Computed values

rev-vdW-DF2 run on COS adsorbed on the clean TiN(100) surface, adsorbed without dissociation, 0.86/nm² (remark: the same calculation in r2SCAN+rVV10 missed its lab check) finished: adsorption energy (negative if bound) = -1.27 eV
RPA@PBEsol//r²SCAN+rVV10 run on AlMe3 adsorbed on Si(111), with one Cl on each top Si atom, coverage 0.87 per nm², intact (remark: not checked against measurements; counts from the monomer, though the vapour can be largely dimers; at best metastable, as a reacted form is lower in r2SCAN+rVV10) finished: adsorption energy (negative if bound) = -0.28 eV
RPBE//rev-vdW-DF2 run on C2H4_ads on molybdenum (110) (remark: the same calculation in rev-vdW-DF2 missed its lab check) finished: adsorption energy (negative if bound) = -0.95 eV, formation energy (against CH4(g) and H2(g)) = 1.48 eV
RPBE//rev-vdW-DF2 run on CH3NH2 surface species on an MoSi2(112) slab (tetragonal, Si-terminated) (remark: the same calculation in rev-vdW-DF2 missed its lab check) finished: adsorption energy (negative if bound) = -0.73 eV, formation energy (against CH4(g), NH3(g) and H2(g)) = 0.43 eV
r²SCAN+rVV10 run on CHF3 adsorbed on amorphous InGaZnO4 with 6.9 OH per nm², coverage 0.86 per nm², intact (remark: not checked against measurements; one small patch, and a learned potential made the glass; the surface is metastable, as it has a lower form) finished: adsorption energy (negative if bound) = -0.51 eV
rev-vdW-DF2//r²SCAN+rVV10 run on Pt(MeCp)Me3 adsorbed on hydroxylated bixbyite Y2O3(111), with 3.1 bridging OH per nm², adsorbed without dissociation, 0.52/nm² (remark: not checked against measurements) finished: adsorption energy (negative if bound) = -0.79 eV
r²SCAN+rVV10 run on H2S adsorbed on the α-cristobalite SiO2 (101) surface with 2.4 OSiMe3 nm⁻² and 2.4 OH nm⁻², adsorbed without dissociation, 0.61/nm² (remark: not checked against measurements; one of several forms of this termination) finished: adsorption energy (negative if bound) = -0.48 eV
r²SCAN+rVV10 run on NbCl5 adsorbed on the clean NiAl(110) surface, adsorbed without dissociation, 1.08/nm² (remark: this method missed its lab check) finished: adsorption energy (negative if bound) = -2.26 eV
rev-vdW-DF2//r²SCAN+rVV10 run on adsorbed H2O on Ge(111):Cl with every surface Ge site bearing one Cl, adsorbed without dissociation, 0.80/nm² (remark: not checked against measurements) finished: adsorption energy (negative if bound) = -0.12 eV
RPBE-D3//r²SCAN+rVV10 run on SnCl4/fluorinated m-HfO2(-111) (18.3 F nm⁻²), adsorbed without dissociation, 0.76/nm² (remark: not checked against measurements; the surface is metastable, as it has a lower form) finished: adsorption energy (negative if bound) = -0.42 eV
r²SCAN+rVV10 run on SiMe3(NMe2) adsorbed on bare wurtzite ZnO(10-10), adsorbed without dissociation, 0.75/nm² (remark: not checked against measurements) finished: adsorption energy (negative if bound) = -1.68 eV
HSE06-D3//r²SCAN+rVV10 run on InMe3 adsorbed on bare β-Si3N4(0001), adsorbed without dissociation, 0.67/nm² (remark: not checked against measurements; partly dissociated, with a bond stretched by over 18%; the surface is metastable, as it has a lower form; at best metastable, as a reacted form is lower in r2SCAN+rVV10) finished: adsorption energy (negative if bound) = -3.38 eV
HSE06-D3//r²SCAN+rVV10 run on SF6 on 4H-SiC(0001) terminated by one OH group per surface Si atom, adsorbed without dissociation, 1.02/nm² (remark: not checked against measurements; an idealized termination) finished: adsorption energy (negative if bound) = -0.20 eV
r²SCAN+rVV10 run on O2 adsorbed on GaN(0001), with NH2 on three in four of the top Ga atoms and NH3 on the rest, coverage 0.95 per nm², intact (remark: not checked against measurements; the slab has an unscreened polarization field) finished: adsorption energy (negative if bound) = -0.13 eV
rev-vdW-DF2//r²SCAN+rVV10 run on 1,4-di-tert-butyl-1,4-diazabutadiene adsorbed on hydroxylated α-Al2O3(0001), with 15.3 bridging OH per nm², coverage 0.73 per nm², intact (remark: not checked against measurements) finished: adsorption energy (negative if bound) = -0.79 eV
ωB97M-V//r²SCAN+rVV10 run on HBr/Si0.5Ge0.5(100) with OH bonded to the dimer Si and H bonded to the dimer Ge, alternating from side to side along the row, adsorbed without dissociation, 0.82/nm² (remark: not checked against measurements; one random arrangement of the alloy) finished: adsorption energy (negative if bound) = -0.40 eV
r²SCAN+rVV10 run on PhSH adsorbed on bare θ-TaN(0001), ending in Ta, coverage 1.12 per nm², intact (remark: this method missed its lab check; the surface is metastable, as it has a lower form; at best metastable, as a reacted form is lower in r2SCAN+rVV10) finished: adsorption energy (negative if bound) = -5.06 eV
rev-vdW-DF2 run on CH3CCH(ads) on NiSi2(111) with Si termination (remark: this method missed its lab check) finished: adsorption energy (negative if bound) = -1.80 eV, formation energy (against CH4(g) and H2(g)) = 3.04 eV
ωB97M-V//r²SCAN+rVV10 run on BuNH2 adsorbed on amorphous Si2N2O with 1.7 NH2, 3.4 OH and 3.4 NH per nm², coverage 0.85 per nm², intact (remark: not checked against measurements; one small patch, and a learned potential made the glass; the surface is metastable, as it has a lower form) finished: adsorption energy (negative if bound) = -0.87 eV
rev-vdW-DF2 run on PH3 on the Ni/Si-terminated NiSi(010) surface (b < a < c setting) (remark: this method missed its lab check) finished: adsorption energy (negative if bound) = -1.03 eV
rev-vdW-DF2 run on CH3* on Al/Sc-terminated Al3Sc(111) precovered with 13.8 Al*/nm², cell cross-section 1.16 nm^2 (remark: this method missed its lab check on clean surfaces) finished: adsorption energy (negative if bound) = -2.05 eV, change in adsorption energy from the clean surface (positive if weaker) = 0.12 eV
rev-vdW-DF2 run on SiH3(NEt2) adsorbed on Ru(0001), with a quarter layer of O in hcp hollows (2×2), adsorbed without dissociation, 0.99/nm² (remark: not checked against measurements; at best metastable, as a reacted form is lower in r2SCAN+rVV10) finished: adsorption energy (negative if bound) = -1.32 eV
r²SCAN+rVV10 run on HNMe2 adsorbed on bare rutile SnO2(110), adsorbed without dissociation, 0.78/nm² (remark: depends on the slab's thickness) finished: adsorption energy (negative if bound) = -2.39 eV
rev-vdW-DF2 run on AlCl3 on the γ-TiAl(110) surface terminated by Al (remark: this method missed its lab check) finished: adsorption energy (negative if bound) = -2.00 eV, formation energy (against Al(s), HCl(g) and H2(g)) = -5.01 eV